Rh4La3Si4 in No. 217
functional: DFT (r2SCAN)
DOS at the Fermi level: 0.89 per eV per atom